Simulation summary

According to r2SCAN, CaMoO3 (Pbcm, #57) has a largest transfer integral within the frontier d-band manifold of 0.439 eV, an energy spread of the frontier d-orbital levels of 0.15 eV, a frontier d-electron bandwidth W of 3.15 eV and a dimension of the network formed by the dominant hoppings tij of 3. At the r2SCAN level, Sr7Ta4V2O21 (R32, #155) shows a largest transfer integral within the frontier d-band manifold of 0.283 eV, an energy spread of the frontier d-orbital levels of 0.03 eV, a frontier d-electron bandwidth W of 1.33 eV and a dimension of the network formed by the dominant hoppings tij of 2. According to r2SCAN, VO2 (I-4m2, #119) has a largest transfer integral within the frontier d-band manifold of 0.571 eV, an energy spread of the frontier d-orbital levels of 0.17 eV, a frontier d-electron bandwidth W of 2.85 eV and a dimension of the network formed by the dominant hoppings tij of 2. According to r2SCAN, NbSiSe3 (R-3, #148) has a largest transfer integral within the frontier d-band manifold of 0.548 eV, an energy spread of the frontier d-orbital levels of 0.36 eV, a frontier d-electron bandwidth W of 2.32 eV and a dimension of the network formed by the dominant hoppings tij of 2.